(101)-oriented alpha-cristobalite SiO2 with 4.9 Q3 Si-OH surface sites per nm², band of the umbrella of CH3 bonded to O (3 modes per cell) at the reacting site before the step O-Hf(OMe)3* → O-HfH(OMe)2* + H2C=O (earlier: Hf(OMe)4 monomer binds at O-H and loses OMe as MeOH), cell area 1.6 nm² by r2SCAN+rVV10 (remark: such values missed their lab check in r2SCAN+rVV10) => lowest harmonic normal-mode frequency within the band 1466 1/cm, upper end of the band's harmonic frequency range 1473 1/cm
NH2OH-induced Ga-O bond rupture in the Ga(OH)2(H2O)-OGa(OH)2(H2O) cluster model of Ga2O3 in aqueous media with the reagent's O as the donor atom, 3 added explicit waters, c(etchant) = 1 mol/L, via initial addition of the new group to the metal by PBE0-D3(BJ)/SMD//B3LYP-D4 (remark: this method missed its lab check; the metal has fewer neighbors than in many solids, so may react far more easily than its film; the metal may hold too few waters; ωB97M-V's barriers on metals are below measured ones; forms with a further bridge, which can be much lower, were left out) => Gibbs free energy barrier at 25 °C (largest rise from the reactants or any preceding minimum) 29.7 kJ/mol, per-bond log10 TST rate (rate in s⁻¹) for 1 M etchant at T = 25 °C 7.6
OH on Si-precovered (13.4 nm⁻²) Ni-terminated δ-Ni2Si(100), b<a<c, surface cell area 1.05 nm² by optB88-vdW//rev-vdW-DF2 (remark: the same calculation in rev-vdW-DF2 missed its lab check on clean surfaces; the surface itself rearranges) => ΔE_form (ref. H2O(g) and H2(g)) -1.51 eV, change in adsorbate binding energy from the clean surface (positive = weakened, negative = strengthened) -0.81 eV
thermal ALD of Ru on the Ru(10-15) surface from bis(cyclopentadienyl)ruthenium and HCOOH, doses: 10 Pa for 2 s then 100 Pa for 10 s, with 5 s purges by a mean-field microkinetic model on RPBE//rev-vdW-DF2 (worse than guessing on published processes) (remark: this model missed its lab check; every site acts as a step edge in the model; the precursor already loosens a ligand as it lands; the model has no sink for the precursor's carbon, so any that stays limits growth; self-limited growth) => net growth per cycle (GPC) of Ru at 400 °C 2.2 atoms/nm²
ferroelectric orthorhombic hafnium oxide, Sc-on-Hf substitution (Sc(Hf)), charge +1, spin 1, about C1 symmetry, nucleus: Hf with 7 O at 2.09 to 2.22 Å, 2.14 Å from the atom with the most spin by DD-PBE0 on HSE06 geometries (remark: a lower, rearranged state exists; the electron may be partly the host's own) => atomic spin population (Voronoi partitioning) -0.013 electrons
Si dangling bond back-bonded to two Si and one O near the HfO2/Si(001) interface, 0.4 Å into the Si from interface 1, the upper (001) face of Si against HfO2, total charge 0, reaction: Si-F + H2O → Si-OH + HF by r2SCAN (remark: one path at one site in one model; an end point may not be fully relaxed; not checked against measurements) => reaction energy (negative = exothermic) 0.67 eV
glassy Y2O3, reaction Y-O + NH3 → Y-NH2 + H-O of one molecule with one Y-O bond, one 2.33 Å Y–O bond selected for low product energy, attacked Y with 7 O neighbours, leaving O with 4 Y neighbours at 103°, 132° and 139° to the bond by r2SCAN+rVV10 (remark: barely checked against measurements; a learned potential made the glass; other bonds change too; probably about 0.2 eV too low, to judge by coupled cluster on molecules; the search is unsure in glasses with a metal; includes a lasting rearrangement of the glass) => transition-state energy relative to the gas-phase molecule and pristine glass 0.45 eV
SiH2I2 adsorbed on OH/H2O-terminated GaN(0001), 3 OH and 1 H2O per 4 top Ga atoms, non-dissociative adsorption, θ = 0.95 nm⁻² by r2SCAN+rVV10 (remark: the slab has an unscreened polarization field; the surface is metastable, as it has a lower form; at best metastable, as a reacted form is lower in r2SCAN+rVV10; a bond of the surface opens) => substrate deformation energy E_def,sub 1.46 eV, adsorbate distortion energy 2.18 eV, interaction energy of the strained adsorbate and surface in the distortion/interaction analysis -4.48 eV, adsorption energy contribution from nonlocal vdW correlation -0.49 eV, ZPE change on adsorption 0.07 eV, maximum harmonic frequency of the adsorbate 2215 1/cm
amorphous HfO2 on an amorphous InGaZnO4 substrate, O atom (bonded to 1 H at 0.97 Å, 2 Zn at 1.96 to 2.05 Å and 1 Ga at 2.09 Å; bonded to the added H; 1.1 Å into the amorphous InGaZnO4 from the interface) at interstitial H (charge +1; 1.0 Å into the amorphous InGaZnO4 from the interface) in a stack by r2SCAN ΔSCF on HSE06 geometries (remark: atoms' shifts narrowly missed their lab check; one small model of the interface) => defect-induced shift in the O 1s binding energy of the same atom 2.56 eV
reaction MoH2(EtCp)2* + O* → MoH2(EtCp)* + cyclo[C(CH2CH3)(O)CHCHCHCH]* on Mo(110) precovered with 9.1 O per nm², surface cell area 1.75 nm² by r2SCAN+rVV10//rev-vdW-DF2 (remark: the same calculation in rev-vdW-DF2 missed its lab check on clean surfaces' barriers; an adsorbate's ring lies on the surface, and has nearly left its metal; the barrier may be too low, as DFT didn't follow the whole path; DFT didn't follow the whole path) => ΔE‡ from the separately adsorbed reactants 1.95 eV
rs-AlN with 4.17 cation% Li and 4.17 cation% Ta, zero pressure, one Al44Li2Ta2N48 SQS by r2SCAN (remark: not checked against measurements) => unit-cell edge length a 4.069 Å
aqueous-phase reaction of Ga(OH)2(NHGaCl2(H2O))(H2O) with HCl to give Ga(OH)2(NH2)(H2O) and GaCl3(H2O), pure water as a continuum only, non-dissociated solutes at 1 mol/L by LC-ωPBE-D3(BJ)/SMD//B3LYP-D4 (remark: checked against only a few measurements) => free-energy change ΔG from reactants to products at 25 °C -54.3 kJ/mol
monoclinic zirconia, Ta-Sr pair (Ta(Zr)–Sr(Zr)), charge 0, spin 1/2, about C1 symmetry, nucleus: Zr with 7 O at 2.04 to 2.24 Å, 3.13 Å from the atom with the most spin by PBEsol on HSE06 geometries (remark: this charge is never the stable one; the isotropic part is numerically unsure by about 3 MHz; the isotropic part lacks core polarization) => isotropic component of the ⁹¹Zr hyperfine tensor 4.43 MHz
zinc-blende InP [F-43m], O on P's site next to a vacancy of In, charge -1, spin 1/2, about Cs symmetry, nucleus: P with 4 In at 2.56 to 2.58 Å, 4.06 Å from the atom with the most spin, mean of 2 alike by HSE06 (remark: the isotropic part lacks core polarization) => eigenvalue of A(³¹P) closest to zero 16.6 MHz, ³¹P principal hyperfine coupling constant (intermediate in magnitude) 17.3 MHz, largest-magnitude principal value of the ³¹P hyperfine tensor 62.8 MHz
β-Si3N4(0001) with NH2 and NH coverages of 6.0 and 6.0 nm⁻², band of the N-H stretch of hydrogen-bonded NH2 bonded to Hf and Si (the lower in wavenumber of 2 such; one mode per cell) at the reacting site after the step N-HfCl(NH2)2* + NH3 → N-Hf(NH2)3* + HCl (earlier: HfCl4 binds at N-H and loses Cl as HCl, then NH3 replaces the grafted group's Cl with NH2, releasing HCl (twice)), cell area 1.5 nm² by PBEsol (remark: such values missed their lab check in r2SCAN+rVV10; the product may have lower forms) => band position (harmonic approximation) 3089 1/cm
silicon-I, C-Sb pair (C(i)–Sb(Si)), energetically preferred configuration in each charge state by DD-r2SCAN => defect relaxation volume for q = 0 18.8 Å³, min. slope of formation energy vs. (001) biaxial tensile strain across orientational variants of the defect, charge 0 -241 meV/%, upper bound over defect orientations of the formation energy change per unit tensile biaxial strain in the (001) plane, defect charge 0 40 meV/%, strain sensitivity of the defect formation energy under [110] uniaxial tensile stress, signed minimum over orientations (q = 0) -122 meV/%, strain derivative of the defect formation energy for uniaxial stress along [110] (tensile strain positive), charge state 0, maximum over defect orientations 56 meV/%